Compound, System, Method, Remark, "E_seg(Lu) vs. slab center, negative means segregation is favored [eV per Lu]"
"unsupported (0001) film of hexagonal (P-3m1) La2O3, 6 cation layers thick", "indexed on a 3.9 × 3.9 × 6.1 Å cell, 2×2 cell, bare, doped with 1 Lu for La per 53 Å² cell, dopants in the second cation layer", r2SCAN+rVV10, this method missed its lab check, -0.165